According to HSE06 ΔSCF on r2SCAN+rVV10 geometries, a surface As atom (bonded to 3 Ga, and to Al of the adsorbate; 0.2 Å below the adsorbate-free surface's top heavy atom) beside intact adsorbed AlMe2(OiPr) on clean (110) surface of GaAs (coverage 0.74 per nm²) (remark: its lab check passed, but had no case like this) has an EB(As 3d5/2) − EB(substrate As 3d5/2) of 0.13 eV.